Computed values

Within DFT (r2SCAN), LiFeF4 (P21/c) is found to have a formation energy of -2.8 eV atom⁻¹.
Within r²SCAN+rVV10, Ba3Ir2O9 (R-3m) is found to have a maximum local magnetic moment of 0.91 Bohr magnetons, a μ0M of 0.00 T and a min(E_non-FM) − EFM of -148 meV per magnetic atom.
Within DFT (r2SCAN), TiVMn (Imma) is found to have a volume of 14 Å3/atom.
KCo2Sb2 (I4/mmm) was studied in DFT (PBEsol), where its volume equals 22 Å3/atom.
lithium cobalt oxide (Pna21) was studied in r²SCAN+U, where its energy relative to competing phases equals 152 meV per atom.
Within DFT (r2SCAN), FePtSb4 (P2/m) is found to have a formation energy of -0.2 eV atom⁻¹.
Within hybrid DFT (HSE06), NaLa2(CO3)3F (P-6m2) is found to have a computed Eg (direct) of 6.02 eV.
PaGe2Si (P42/mmc) was studied in DFT (r2SCAN), where its formation energy equals -0.4 eV atom⁻¹.
Within DFT (r2SCAN), LiRh6SiP3 (P-6m2) is found to have a bulk elastic modulus of 214 GPa.
NiSn3 (Cmce) was studied in DFT (r2SCAN), where its formation energy equals 0.0 eV atom⁻¹.
Na2Cu4Hg2S5 (Fmm2) was studied in DFT (r2SCAN), where its formation energy equals -0.5 eV atom⁻¹.
La4Pt5Bi (Pmmm) (nonmagnetic calculation) was studied in DFT (PBE), where its formation energy equals -1.0 eV atom⁻¹.
Tl2AlF4 (I4/mmm) was studied in DFT (r2SCAN), where its volume equals 17 Å3/atom.
Within hybrid DFT (HSE06), ZnZr2N2Cl4 (R-3m) is found to have a computed E_gap of 2.8 eV.
Within r²SCANh, Li4Ti3O8 (C2/m) is found to have a volume of 9 Å3/atom.
MnHfCl6 (R-3) was studied in r²SCAN+U+rVV10, where its formation energy equals -1.9 eV atom⁻¹.